DFT results

monoclinic Cr2TiTe4 (C2/m) / r2SCAN+rVV10 / rms displacement along one axis at 298 K (Cr): 0.089 Å / rms displacement along one axis at 298 K (Ti): 0.089 Å / rms displacement along one axis at 298 K (Te): 0.088 Å
monoclinic Pt2AuS4 (P2/m) / DFT (r2SCAN) / rms displacement along one axis at 298 K (Pt): 0.071 Å / rms displacement along one axis at 298 K (Au): 0.141 Å / rms displacement along one axis at 298 K (S): 0.082 Å
trigonal CoU2O6 (P321) / r2SCAN+U / rms displacement along one axis at 298 K (Co): 0.078 Å / rms displacement along one axis at 298 K (U): 0.060 Å / rms displacement along one axis at 298 K (O): 0.089 Å
orthorhombic K2CuVS4 (Fddd) / r2SCAN+rVV10 / rms displacement along one axis at 298 K (K): 0.155 Å / rms displacement along one axis at 298 K (Cu): 0.132 Å / rms displacement along one axis at 298 K (V): 0.104 Å / rms displacement along one axis at 298 K (S): 0.130 Å
cubic V3Zn2N (P4132) / DFT (r2SCAN) / rms displacement along one axis at 298 K (V): 0.056 Å / rms displacement along one axis at 298 K (Zn): 0.064 Å / rms displacement along one axis at 298 K (N): 0.062 Å
marcasite FeS2 / DFT (r2SCAN) / rms displacement along one axis at 298 K (Fe): 0.050 Å / rms displacement along one axis at 298 K (S): 0.056 Å
trigonal YAlWO6 (P-31c) / DFT (r2SCAN) / rms displacement along one axis at 298 K (Y): 0.076 Å / rms displacement along one axis at 298 K (Al): 0.068 Å / rms displacement along one axis at 298 K (W): 0.061 Å / rms displacement along one axis at 298 K (O): 0.076 Å
cubic Mg6ZrS8 (Fm-3m) / DFT (r2SCAN) / rms displacement along one axis at 298 K (Mg): 0.101 Å / rms displacement along one axis at 298 K (Zr): 0.092 Å / rms displacement along one axis at 298 K (S): 0.085 Å
triclinic C8H6O6Pb (P-1) / r2SCAN+rVV10 / rms displacement along one axis at 298 K (Pb): 0.118 Å / rms displacement along one axis at 298 K (H): 0.174 Å / rms displacement along one axis at 298 K (C): 0.112 Å / rms displacement along one axis at 298 K (O): 0.140 Å
orthorhombic Ru2Si (Pnma) / DFT (r2SCAN) / rms displacement along one axis at 298 K (Ru): 0.059 Å / rms displacement along one axis at 298 K (Si): 0.073 Å
cubic RuSeS (P213) / DFT (r2SCAN) / rms displacement along one axis at 298 K (Ru): 0.050 Å / rms displacement along one axis at 298 K (Se): 0.055 Å / rms displacement along one axis at 298 K (S): 0.058 Å
triclinic Sb8Se9S3 (P-1) / r2SCAN+rVV10 / rms displacement along one axis at 298 K (Sb): 0.134 Å / rms displacement along one axis at 298 K (Se): 0.120 Å / rms displacement along one axis at 298 K (S): 0.127 Å
LiBeP (P4/nmm) / DFT (r2SCAN) / rms displacement along one axis at 298 K (Li): 0.136 Å / rms displacement along one axis at 298 K (Be): 0.093 Å / rms displacement along one axis at 298 K (P): 0.078 Å
monoclinic V2(SO4)3 (C2/c) / r2SCAN+U / rms displacement along one axis at 298 K (V): 0.072 Å / rms displacement along one axis at 298 K (S): 0.075 Å / rms displacement along one axis at 298 K (O): 0.108 Å
monoclinic Fe2TiO4 (C2/c) / r2SCAN+U / rms displacement along one axis at 298 K (Fe): 0.087 Å / rms displacement along one axis at 298 K (Ti): 0.079 Å / rms displacement along one axis at 298 K (O): 0.079 Å
monoclinic CaAl4O7 (C2/c) / DFT (r2SCAN) / rms displacement along one axis at 298 K (Ca): 0.085 Å / rms displacement along one axis at 298 K (Al): 0.071 Å / rms displacement along one axis at 298 K (O): 0.087 Å